DFT results

When Fe2BiSbO8 in Immm is calculated with DFT (LDA) (remark: not the ground state; doubtful: it includes the strain energy of another functional's geometry), the ΔE_mix vs. Cmmm FeBiO4 and Cmmm FeSbO4 is 7.937 meV per atom.